DFT results

[GFN1-xTB (tight binding)] ordered PbSe0.6Te0.4 (space group No. 71), at 2 GPa: lowest zone-centre optic mode frequency (negative when imaginary) = -63.49 cm-1
[PBEsol] MgGeAs2 (magnesium germanium diarsenide) (space group No. 122): ΔHf = -0.23 eV/atom